Computed values

Compound; Case; Functional; Remark; First-neighbour distance of the W atom [Å]
interstitial W in organosilicate glass (SiCOH), CH3/Si = 1/3; charge state q = 0, lowest-energy site per supercell, averaged over supercells; r2SCAN meta-GGA; "this method missed its lab check; the glass is a bond-switching model"; 1.70
single interstitial W atom in a-HfO2; charge state q = +1, lowest-energy site per supercell, averaged over supercells; r2SCAN meta-GGA; "this method missed its lab check; a learned potential made the glass; an electronic state is unsure"; 2.06